Calculated properties

1. TaC (tantalum carbide) (F-43m): r²SCAN+rVV10 DOS near EF (about ±0.2 eV) 0.319 states/eV per atom, Fermi velocity averaged over the Fermi surface 7.612 10⁵ m/s
2. SiC (silicon carbide) (R3m), (11-20) surface plane, 4.6 Å thick film: revPBE (remark: doubtful: it includes the strain energy of another functional's geometry) γ_surf 2.67 J/m2 [measured: SiC (hexagonal, P63mc): mean surface energy 3 J/m²]
3. SnSi3 (R3m): GGA-PBE formation energy from the elements 0.14 eV atom⁻¹
4. Cu (copper) (Fm-3m), neutral H at an interstitial site, 27-atom host supercell: vdW-DF-cx DOS near EF (about ±0.4 eV) 0.273 states/eV per atom